{"formula": "In(EtCp) adsorbed on hydroxylated α-Al2O3(0001), with 15.3 bridging OH per nm²", "case": "coverage 0.73 per nm², intact", "xc": "r²SCAN+rVV10", "surface deformation energy [eV]": 0.03, "ΔE_def of the adsorbate [eV]": 0.05, "interaction energy of the deformed adsorbate and surface [eV]": -0.81, "ΔE_c,nl on adsorption (nonlocal dispersion term) [eV]": -0.44}
{"formula": "α-quartz silica", "case": "(O_i + O_i) complex, in its lowest form at each charge", "xc": "r2SCAN", "remark": "the supercell may bias an open shell's anisotropy; not checked against measurements", "lowest eigenvalue of the elastic dipole tensor in charge state -1, with the Fermi level at the VBM (positive for lattice expansion) [eV]": 6.4, "intermediate principal value of the elastic dipole tensor (positive = expansive) for charge state -1, Fermi level at the VBM [eV]": 8.7, "largest eigenvalue of the defect force-dipole tensor at charge -1, with the Fermi level at the valence band edge (positive when the defect expands the lattice) [eV]": 14.1}
{"formula": "Cl-covered Si(001)-2×1, strained by +3.0% in its plane", "case": "reaction Ge (second layer) + Si (top layer) → Ge (top layer) + Si (second layer) (direct exchange between the top two layers; the two bonded atoms swap places directly, with no adatom or vacancy to help), 2.51 nm² cell", "xc": "HSE06-D3(BJ)//r²SCAN+rVV10", "remark": "not checked against measurements", "energy of reaction [eV]": 0.34}
{"formula": "pristine copper (111) substrate", "case": "surface Cu atom (bonded to 9 Cu, and to N of the adsorbate; 0.2 Å above the adsorbate-free surface's top heavy atom) beside intact adsorbed NMe3, coverage 1.14 per nm²", "xc": "PBEsol ΔSCF on r²SCAN+rVV10 geometries", "remark": "its lab check passed, but had no case like this", "E_B(Cu 2p3/2) (E_F = 0, calibrated to one experimental line) [eV]": 932.43, "ΔE_B(Cu 2p3/2) relative to the substrate line [eV]": -0.38}
{"formula": "aqueous-phase hydrolysis of the Ge-Si linkage by H3O⁺ in the GeH2(SiH3)-SiH3 cluster representing SiGe", "case": "3 further explicit waters, etchant at 1 mol/L, direct path with no adduct", "xc": "ωB97M-V/SMD//B3LYP-D4", "remark": "this method missed its lab check; the change with temperature is unreliable; ωB97M-V's barriers for Ge and SiGe are far above those from measured etch rates", "activation free energy at 80 °C (largest rise from the reactants or any earlier minimum) [kJ mol⁻¹]": 214.8, "common logarithm of the transition-state theory (TST) rate per bond per second in 1 molar etchant at 80 °C": -18.9, "activation free energy at 160 °C (largest rise from the reactants or any earlier minimum) [kJ mol⁻¹]": 229.0, "common logarithm of the transition-state theory (TST) rate per bond per second in 1 molar etchant at 160 °C": -14.7}
{"formula": "Si dangling bond (backed by two Si and one O) with added Cl near the interface of La-doped HfO2/SiO2 on Si(001)", "case": "0.4 Å into the Si from interface 4, the lower (001) face of Si against SiO2", "xc": "HISS", "remark": "one site in one model; shallow levels aren't counted; a lower structure may be missing", "single stable charge state over the full range of E_F in the Si gap [e]": 0.00}
{"formula": "reaction [Ru(OH)4(H2O)2] + NH3 ⇌ [Ru(NH3)(OH)4(H2O)] + H2O in aqueous solution", "xc": "r²SCAN-D4/SMD//B3LYP-D4 with 12 explicit outer waters", "remark": "not checked against measurements, and ωB97M-V/SMD's mean absolute error on binding constants is 1.8 log units", "decimal logarithm of the equilibrium constant K at 25 °C": 5.9}
{"formula": "reaction Ti(N(CH3)2)* → Ti(CH3NCH2)* + H* on Si-terminated C54-TiSi2(111)", "xc": "rev-vdW-DF2", "remark": "this method puts whole depositions too far uphill", "reaction energy at infinite separation of the adsorbed species [eV]": 0.48}
{"formula": "Co(iPr-amd)2 adsorbed on Si-terminated CoSi2(111) precovered with 5.4 Cl per nm²", "case": "1.49 nm² cell, iPr-amd: N,N'-diisopropylacetamidinate", "xc": "optB88-vdW//rev-vdW-DF2", "remark": "the same calculation in rev-vdW-DF2 missed its lab check on clean surfaces; includes a transfer of charge that depends on the cell, and is probably overstated; it binds differently on the clean surface", "shift in adsorption energy vs. the clean surface (positive if weaker) [eV]": -0.01}
{"formula": "hydroxylated monoclinic HfO2(-111) with 2.3 × 10¹⁴ terminal and 2.3 × 10¹⁴ bridging OH cm⁻², after adsorbing 6.1 × 10¹⁴ HCl cm⁻²", "case": "1.31 nm² cell", "xc": "r²SCAN+rVV10", "remark": "from a provisional projection", "initial-state average ICOHP of the back bonds to Hf left unbroken, for surface O that gains 1 added H neighbours [eV]": -4.60, "post-modification mean ICOHP of surviving back bonds to Hf at surface O bonded to 1 added H [eV]": -3.29}
{"formula": "gas-phase dissociative ionization e⁻ + MeNHNH2 → CH3NHNH + H⁺ + 2 e⁻", "case": "parent molecule: methylhydrazine", "xc": "CCSD(T)//ωB97X-D3(BJ)", "thermochemical onset at 0 K [eV]": 17.03}
{"formula": "the aqueous cleavage of the Si-Br bond of SiH(SiH3)2-Br (a cluster model of silicon after a halogen's etch) by acid hydrolysis with H3O⁺", "case": "3 further explicit waters, etchant at 1 mol/L, associative path", "xc": "PBE0-D3(BJ)/SMD//B3LYP-D4", "remark": "this method missed its lab check; probably too high, as the hydronium must stay beside the bond", "activation free energy at 25 °C (largest rise from the reactants or any earlier minimum) [kJ mol⁻¹]": 56.9, "common logarithm of the transition-state theory (TST) rate per bond per second in 1 molar etchant at 25 °C": 2.8}
{"formula": "amorphous phase of InGaZnO4 (3 K/ps quench)", "case": "In atom (bonded to 4 O and 1 H; to 5 O without the defect; 1.35 Å from the defect) at an O vacancy holding one H (charge -1; as H on metal; the missing O was bonded to 2 In, 1 Ga and 1 Zn; nearest metals In at 1.3 Å, In at 2.1 Å, Ga at 2.3 Å, Zn at 2.7 Å and Ga at 3.4 Å)", "xc": "r2SCAN", "remark": "such values missed their lab check, which had only other elements; a learned potential made the glass; metals trap two of the electrons, and in HSE06 such forms are almost never as stable as charge +1", "quadrupole coupling constant C_Q of ¹¹⁵In [MHz]": 261, "η_Q": 0.30}
{"formula": "Mg-substituted polar orthorhombic HfO2 with Mg on 6.25% of cation sites and 3.12% of the O sites vacant to compensate it", "case": "(001) film at 0% biaxial strain, one quasi-random Hf30Mg2O62 cell, single domain, axis 1 the long one and 3 along the polarization as counted from fluorite", "xc": "PBEsol", "remark": "not checked against measurements", "elastic tensor component C11 [GPa]": 355, "elastic tensor component C22 [GPa]": 374, "elastic tensor component C33 [GPa]": 385, "elastic tensor component C23 [GPa]": 129, "elastic tensor component C13 [GPa]": 111, "elastic tensor component C12 [GPa]": 142}
{"formula": "XeF2 adsorbed on Si(111), with one H on each top Si atom", "case": "coverage 0.87 per nm², intact", "xc": "r²SCAN+rVV10", "remark": "at best metastable, as a reacted form is lower in r2SCAN+rVV10", "surface deformation energy [eV]": 0.01, "ΔE_def of the adsorbate [eV]": 0.00, "interaction energy of the deformed adsorbate and surface [eV]": -0.22, "ΔE_c,nl on adsorption (nonlocal dispersion term) [eV]": -0.15, "zero-point vibrational energy difference upon adsorption [eV]": 0.01, "top harmonic vibrational wavenumber of the adsorbate [cm-1]": 538}
{"formula": "Mo single atom on pristine GaSe monolayer, free-standing", "case": "where it lands", "xc": "r²SCAN+rVV10", "remark": "this method missed its lab check", "out-of-plane distance from the center plane of the sheet [Å]": 4.40}
{"formula": "Ca and Hf co-doped wurtzite GaN (8.33% and 8.33% of cation sites, respectively)", "case": "stress-free, one quasi-random Ga40Ca4Hf4N48 cell, single domain", "xc": "HSE06", "remark": "not checked against measurements", "e33 [C/m2]": 1.09, "e31 [C/m2]": -0.44, "e15 [C/m2]": -0.30, "e31,eff of a substrate-clamped thin film [C/m2]": -0.83}
{"formula": "amorphous In-Ga-Zn-O (In:Ga:Zn = 1:3:2)", "case": "O atom (bonded to 1 In and 2 Ga; 3.10 Å from the defect) at an O vacancy (charge 0; the missing O was bonded to 1 In, 1 Ga and 1 Zn; nearest metals Ga at 1.4 Å, Zn at 1.6 Å, In at 2.4 Å, Ga at 3.1 Å and In at 3.4 Å)", "xc": "r2SCAN", "remark": "such values missed their lab check; a learned potential made the glass", "¹⁷O quadrupole coupling constant (C_Q) [MHz]": 5.19, "η_Q": 0.68}
{"formula": "solid Si2H6S (SMILES [SiH3]S[SiH3])", "case": "molecular crystal, space group Pbcn, 8 formula units per primitive cell", "xc": "r²SCAN+rVV10//rev-vdW-DF2", "remark": "the same calculation in rev-vdW-DF2 missed its lab check on differences between like compounds", "static-lattice sublimation energy [kJ mol⁻¹]": 52.0, "solid-to-gas enthalpy change at 298 K [kJ mol⁻¹]": 46.5}
{"formula": "Nb-doped SnO2 (P42/mnm, 2.08% of Sn sites substituted, 5.7×10²⁰ cm⁻³)", "case": "periodic array of neutral dopants, at the undoped r2SCAN lattice, no spin-orbit coupling", "xc": "LAK on r²SCAN geometries", "remark": "the same calculation in HSE06 missed its lab check; dopant states pin the Fermi level, so the carrier count is an estimate", "c-axis optical effective mass of the undoped host at the same electron density in the rigid-band approximation [m₀]": 0.292, "in-plane (⊥ c) electron optical mass for the rigid-band host at equal carrier concentration [m₀]": 0.355}
{"formula": "amorphous In-Ga-Zn oxide (In:Ga:Zn = 4:2:3)", "case": "O atom (bonded to 1 Ga and 2 Zn at 1.81 to 1.94 Å), defect-free, quenched sample 5", "xc": "r2SCAN", "remark": "such values missed their lab check; a learned potential made the glass", "¹⁷O quadrupole coupling constant (C_Q) [MHz]": 4.57, "η_Q": 0.87}
{"formula": "hydroxylated m-ZrO2(-111) with 4.5 × 10¹⁴ bridging OH/cm²", "case": "reaction C3H9OSi* + H2 → C3H10OSi + H* at a full inhibitor layer of (dimethylamino)trimethylsilane (bound by SiMe3(NMe2) + H* → SiC3H9* + C2H7N; 3.0 per nm²), 1.33 nm² cell, gas at 10 Pa", "xc": "transition-state theory on optB88-vdW//r²SCAN+rVV10", "remark": "r2SCAN+rVV10 missed its lab check on layers' densities and losses; a higher saddle may lie on the way; a lower path may exist", "log10 of the site-normalised net rate (s⁻¹) at 150 °C, parallel reactions not considered": -18.4, "log10 of the site-normalised net rate (s⁻¹) at 250 °C, parallel reactions not considered": -13.3, "log10 of the site-normalised net rate (s⁻¹) at 350 °C, parallel reactions not considered": -9.8, "log10 of the site-normalised net rate (s⁻¹) at 450 °C, parallel reactions not considered": -7.4}
{"formula": "amorphous In-Ga-Zn-O (In:Ga:Zn = 3:1:2)", "case": "O vacancy (charge +1; the missing O was bonded to 3 In and 1 Ga; nearest metals In at 2.0 Å, In at 2.2 Å, In at 2.3 Å, Ga at 2.9 Å and Zn at 3.2 Å)", "xc": "HSE06", "remark": "not checked against measurements; a learned potential made the glass", "ΔE vs. the mean of the q+1 and q−1 charge states (state q never stable if ΔE > 0) [eV]": 0.70}
{"formula": "Zr-doped SrTiO3 perovskite (3 Zr replacing Ti per 8 f.u.)", "case": "one quasi-random cell, stress-free, space group P1, pseudocubic axes a ≤ b ≤ c", "xc": "PBEsol", "remark": "not checked against measurements; the cell is polar, so this may be a frozen ferroelectric's response; omits the quantum motion that keeps real SrTiO3 non-polar; includes local shifts around the defects", "ionic polarization calculated from formal charges [μC/cm2]": 15.9}